Computed values

Compound & System & Method & Remark & Result \\
\hline
Ru(Me-amd)2(CO) adsorbed on Ru(0001) & Me-amd: N,N'-dimethylacetamidinate & optB88-vdW//rev-vdW-DF2 & the same calculation in rev-vdW-DF2 missed its lab check & formation energy relative to Ru(s), CH4(g), NH3(g), H2O(g) and H2(g) 7.14 eV \\
amorphous Al2O3/amorphous Si3N4 heterostructure & Si atom (bonded to 3 O at 1.62 to 1.65 Å and 1 N at 1.69 Å; 0.1 Å into the amorphous Si3N4 from the interface) in a stack & HSE06 & one small model of the interface & ground-state IAO charge of Si 1.73 e \\